crystal & space group & system & method & electron effective mass [m_e] \\
\hline
trigonal W$_2$Mo$_2$SSe$_7$ & P3m1, No. 156 & +0.5% isotropic strain within the (0001) plane & DFT (PBEsol) & 0.67 \\
rhombohedral Bi$_2$SbGaS$_6$ & R3m, No. 160 & at 3 gigapascals & r2SCAN+D3(BJ) & 0.26 \\